Q: What does DFT-r2SCAN give for Cu9Si in #65?
A: The magnetization M is 0.00 μB per atom.

Task: estimate the r²SCAN+rVV10, against HSE06's band edges result for Co_i in Bi4As2S3 in #164.
Answer: depth ΔE of the deepest defect level from the closer of Ec and Ev 0.40 eV

Task: estimate the PBE0 result for Ca12RuV7O32 in #1.
Answer: computed minimum direct band gap 3.05 eV, mass per unit volume 3.52 g/cm³ and decomposition energy (negative if stable) 22 meV atom⁻¹

Q: What does DFT-HSE06 give for monoclinic lithium stannate in #15?
A: The E_f is -1.91 eV per atom.

Task: estimate the DFT-r2SCAN result for a (010) slab of wolframite-type manganese molybdate.
Answer: ionization potential 5.52 eV

Q: What does DFT-r2SCAN give for a (01-12) slab of ordered W0.125Mo0.875 in #166?
A: The WF is 4.61 eV.

Task: estimate the r²SCAN+rVV10 result for Cd_i in Ca3Pd4Bi8 in #55 (remark: with one Pd atom pushed out of its site).
Answer: relaxation volume of one Cd interstitial 31.7 Å^3

Task: estimate the DFT-r2SCAN result for a (01-12) slab of Nb5Sn in #164.
Answer: WF 4.39 eV